DFT results

Measurements on Ni3Al (Cu3Au type, Pm-3m) find a band gap of 0 eV (a metal, no gap). HSEsol predicts that trinickel aluminide (space group Pmmn) has a calculated band-gap energy of 0.0 eV.

DFT-HSE06 predicts that Hf₂ZrNiPd₃As₄ (space group Cm) has a calculated band-gap energy of 0.6 eV.

DFT (LDA) gives a LiTlZnSe₂(010) slab (space group C2/m) (4.1 Å thick) a calculated band-gap energy of 2.4 eV.

HSE03 predicts that IrNi₅ (space group P6̄2m) has a calculated band-gap energy of 0.0 eV.